DFT results

Crystal & Symmetry & Case & Functional & Remark & Result \\
\hline
Nb₅CrMn₄ (110) & P4/mmm & 8.6 Å thick layer & HSE06 & doubtful & work function 4.38 eV \\
TiIrCoAl & F4̄3m & point defect Ru_{Ir}, substitution level 1/8 & SevenNet-l3i5 (machine-learned potential) & - & substitution energy 0.32 eV \\
Ti₄TaAl₅ & P2/m & - & PET-OMat-S (machine-learned potential) & - & shear modulus (Hill average) 65.04 GPa; Young's modulus (Hill average) 165.1 GPa; Poisson's ratio (Hill average) 0.269; longitudinal speed of sound in a polycrystal 6.315 km/s; transverse speed of sound in a polycrystal 3.551 km/s; elastic Debye temperature 463.6 K \\
AuAg₈In₃ & P3m1 & point defect Li_{Ag} (site 7 of 8), substitution level 1/32 & r²SCAN+rVV10 & doubtful & density of states within about 0.4 eV of the Fermi level 0.236 states/eV per atom \\
delta′-Ti2N & I41/amd & (101) surface, 14.9 Å film & HISS & - & density of states within about 0.2 eV of the Fermi level 0.401 states/eV per atom \\
Hf₃TaSe₄Te₄ & Cm & nanosheet, 1L & rev-vdW-DF2 & - & formation energy -0.84 eV per atom \\
NbWMoS₆ & P3m1 & point defect As_{S} (site 1 of 6), substitution level 1/24 & rVV10 & - & density of states within about 0.4 eV of the Fermi level 0.293 states/eV per atom \\
WFe₂Ni & P4/mmm & point defect Al_{Fe}, substitution level 1/16 & r²SCAN+rVV10 & doubtful: it includes the strain energy of another functional's geometry & substitution energy -0.03 eV \\